| crystal | space group | functional | result |
|---|---|---|---|
| Tm3Ir3Ga8 | Immm | DFT-r2SCAN | stiffness matrix element C44 60.9 GPa; stiffness matrix element C55 81.4 GPa; stiffness matrix element C66 49.1 GPa |
| Zr3InN | C2/m | DFT-r2SCAN | stiffness matrix element C46 0.1 GPa |
| C16H10N4 | P-1 | r2SCAN+rVV10 | stiffness matrix element C45 9.4 GPa; stiffness matrix element C46 -2.9 GPa; stiffness matrix element C56 -1.5 GPa |
| Be2Br3Cl | Cm | r2SCAN+rVV10 | stiffness matrix element C11 17.5 GPa; stiffness matrix element C12 4.6 GPa; stiffness matrix element C13 4.8 GPa; stiffness matrix element C22 58.9 GPa; stiffness matrix element C23 4.9 GPa; stiffness matrix element C33 17.6 GPa |
| Mn(SO4)F | P-1 | r2SCAN+U | stiffness matrix element C11 137 GPa; stiffness matrix element C12 28.4 GPa; stiffness matrix element C13 36.4 GPa; stiffness matrix element C22 80.1 GPa; stiffness matrix element C23 24.3 GPa; stiffness matrix element C33 110 GPa |
| Ca3Au4Zn7 | C2/m | DFT-r2SCAN | stiffness matrix element C11 121 GPa; stiffness matrix element C12 54.0 GPa; stiffness matrix element C13 54.2 GPa; stiffness matrix element C22 130 GPa; stiffness matrix element C23 64.7 GPa; stiffness matrix element C33 102 GPa |
| Bi6ZnO8(SO4)2 | C2 | DFT-r2SCAN | stiffness matrix element C11 75.5 GPa; stiffness matrix element C12 25.3 GPa; stiffness matrix element C13 44.6 GPa; stiffness matrix element C22 96.5 GPa; stiffness matrix element C23 28.1 GPa; stiffness matrix element C33 117 GPa |
| La2GeN | Cmcm | DFT-r2SCAN | stiffness matrix element C11 115 GPa; stiffness matrix element C12 71.3 GPa; stiffness matrix element C13 27.6 GPa; stiffness matrix element C22 182 GPa; stiffness matrix element C23 51.7 GPa; stiffness matrix element C33 129 GPa |
| C14H30N8O4Pt | P-1 | r2SCAN+rVV10 | stiffness matrix element C24 3.7 GPa; stiffness matrix element C25 -5.9 GPa; stiffness matrix element C26 -3.7 GPa; stiffness matrix element C34 -0.8 GPa; stiffness matrix element C35 -6.2 GPa; stiffness matrix element C36 -0.7 GPa |
| Pr3ReO8 | P21/c | DFT-r2SCAN | stiffness matrix element C11 200 GPa; stiffness matrix element C12 108 GPa; stiffness matrix element C13 86.3 GPa; stiffness matrix element C22 257 GPa; stiffness matrix element C23 108 GPa; stiffness matrix element C33 221 GPa |
| Sr3ZnIrO6 | C2/c | DFT-r2SCAN | stiffness matrix element C44 51.5 GPa; stiffness matrix element C55 68.0 GPa; stiffness matrix element C66 30.0 GPa; stiffness matrix element C15 15.5 GPa; stiffness matrix element C25 -11.6 GPa; stiffness matrix element C35 2.0 GPa |
| Ti2VO2(PO4)2 | P21/c | r2SCAN+U | stiffness matrix element C11 242 GPa; stiffness matrix element C12 80.2 GPa; stiffness matrix element C13 81.9 GPa; stiffness matrix element C22 171 GPa; stiffness matrix element C23 62.9 GPa; stiffness matrix element C33 167 GPa |